Simulation summary

transition-state theory on r2SCAN+rVV10 run on amorphous SiO2 surface with an OH density of 4.1 nm⁻², reaction O-H* + WF6 → O-WF5* + HF at a full inhibitor layer of (dimethylamino)trimethylsilane (bound by SiMe3(NMe2) + H* → SiC3H9* + C2H7N; 2.8 per nm²), 1.45 nm² cell, gas at 10 Pa (remark: not checked against measurements; one patch of a glass that a learned potential made; the slab has a lower form; with estimated vibrations) finished: common logarithm of the net per-site reaction rate in s⁻¹ at 250 °C, competition from other reactions ignored = -15.3, common logarithm of the net per-site reaction rate in s⁻¹ at 400 °C, competition from other reactions ignored = -12.2, common logarithm of the net per-site reaction rate in s⁻¹ at 550 °C, competition from other reactions ignored = -10.1